Calculated properties

We ran r²SCAN+U on CaMoO3 (space group Pnma) and found that its bulk modulus is 178 GPa.